Rb3AuPb4 (Pmmn), (010) surface, ending in half a plane of Rb over Pb, from the bulk band edges; HSE06 (remark: The ionisation energy lies outside the usual range, so it may be wrong); electron affinity 0.96 eV
monoclinic Mg2Ge3O8 (C2/m), (100) facet, top layer Mg, then 4 O, from the bulk band edges; HSE06; electron affinity 1.25 eV
fergusonite LaNbO4 (C2/c), (110) surface, ending in La over O, from the bulk band edges; r2SCAN; electron affinity 1.02 eV
rhombohedral rhodium trifluoride (R-3c), (10-10) facet, top layer RhF3, then RhF3, from the bulk band edges; r2SCAN; electron affinity 5.41 eV
monoclinic magnesium thiogallate (C2/c), (110) facet, top layer S (out of GaS), then Ga (out of GaS), S (out of GaS), Ga (out of GaS) and S, from the bulk band edges; HSE06; electron affinity 3.59 eV
tetragonal Mg2HgCdSe4 (I-42m), (110) facet, top layer HgCdSe2, then Mg2Se2, from the bulk band edges; r²SCAN+rVV10; electron affinity 4.86 eV
orthorhombic dysprosium chloride (Cmcm), (010) facet, top layer Cl, then 2 Cl, from the bulk band edges; HSE06 (remark: 4f levels left out); electron affinity 3.60 eV
hexagonal AgCuAl2O4 (P-6m2), (10-10) facet, top layer AgO2, then 2 Al, from the bulk band edges; HSE06; electron affinity 3.17 eV
tetragonal Sr2ZnMoO6, (100) facet, top layer O, then O, from the bulk band edges; HSE06; electron affinity 3.60 eV
orthorhombic perovskite YGaO3, (001) facet, top layer O, then 2 O and Y, from the bulk band edges; r2SCAN; electron affinity 1.43 eV
tetragonal AuInSe2 (I-42m), (001) facet, top layer Au, then 2 Se, from the bulk band edges; HSE06; electron affinity 3.97 eV
BaGd2O4 (Fd-3m), (100) surface, ending in half a plane of Ba over 2 O, from the bulk band edges; HSE06; electron affinity 0.34 eV
monoclinic LuTa3O9 (P21/m), (10-1) facet, top layer 2 O, then Lu and O, from the bulk band edges; r2SCAN; electron affinity 2.55 eV
tetragonal rubidium uranate (I4/mmm), (001) facet, top layer Rb, then O, from the bulk band edges; r2SCAN; electron affinity 1.56 eV
Na2O2 (P-62m), (10-10) surface, ending in Na over 2 O, Na and Na2O2, from the bulk band edges; HSE06; electron affinity 0.66 eV
TlPbI3 (Cmcm), (010) surface, ending in half a plane of Tl over 2 I, from the bulk band edges; HSE06; electron affinity 2.95 eV
monoclinic Nd2HgO4 (C2/m), (001) facet, top layer O, then Hg, from the bulk band edges; r2SCAN (remark: 4f levels left out); electron affinity 3.52 eV
Na2Al2Si3O10·2H2O (Fdd2), (010) surface, ending in H over AlO, from the bulk band edges; HSE06; electron affinity 2.14 eV
TbAl3Cl12 (P3112), (10-10) surface, ending in 2 Cl over 2 Cl (out of TbCl2), 2 Al, 2 Cl, 2 Cl, 2 Cl and Tb2Cl6, from the bulk band edges; HSE06 (remark: 4f levels left out); electron affinity 3.69 eV
monoclinic calcium pyroniobate (P21), (10-1) facet, top layer O, then O and Ca, from the bulk band edges; HSE06; electron affinity 3.06 eV
TeO3 (Pnna), (010) surface, ending in half a plane of O over O and Te, from the bulk band edges; r2SCAN; electron affinity 7.40 eV
triclinic TmWO4Cl (P-1), (110) facet, top layer O, then Cl and W, from the bulk band edges; r2SCAN (remark: 4f levels left out); electron affinity 4.74 eV
monoclinic MoSbOF9 (P21/c), (001) facet, top layer a half-occupied layer of F, then a half-occupied layer of F and O, from the bulk band edges; HSE06; electron affinity 6.06 eV
orthorhombic germanium diselenide (Fdd2), (010) facet, top layer Se, then Se and Ge, from the bulk band edges; HSE06; electron affinity 3.91 eV
CaP4 (P21/c), (001) surface, ending in half a plane of Ca over P, from the bulk band edges; r2SCAN; electron affinity 2.97 eV
triclinic C22H34Co2N2O20 (P-1), (10-1) facet, top layer H, then CO and O, from the bulk band edges; r²SCAN+rVV10; electron affinity 3.18 eV
monoclinic silver indium diphosphate (P21/c), (11-1) facet, top layer 2 O (out of 5 O), then O (out of PO2), P, Ag, Ag, O, PO (out of PO2), 3 O (out of 5 O) and O, from the bulk band edges; HSE06; electron affinity 4.71 eV
trigonal GeAs4Se7 (P-3m1), (0001) facet, top layer Se, then As, Se and Ge, from the bulk band edges; HSE06; electron affinity 4.53 eV
Ba2(NO3)(OH)3 (P-62m), (20-21) surface, ending in half a plane of OH over O, from the bulk band edges; HSE06; electron affinity 1.99 eV
tetragonal CuInSiS4 (I-4), (110) facet, top layer S, then Si, from the bulk band edges; HSE06; electron affinity 4.00 eV
monoclinic C6H16Ag2Cl4N2 (P21/c), (001) facet, top layer Cl, then H, from the bulk band edges; r²SCAN+rVV10; electron affinity 3.14 eV
Sr2CuGe2O7 (P-421m), (110) surface, ending in GeO over 2 O, from the bulk band edges; HSE06; electron affinity 3.05 eV